First-principles data

| Compound | Symmetry | Functional | Result |
|---|---|---|---|
| trigonal KLaCdBr₆ | P3̄1c, no. 163 | r²SCAN+rVV10 | energy separation between the two highest valence bands 0.00 eV |
| orthorhombic SrC₂ | Immm, no. 71 | HSE06 | calculated band gap E_g 3.92 eV |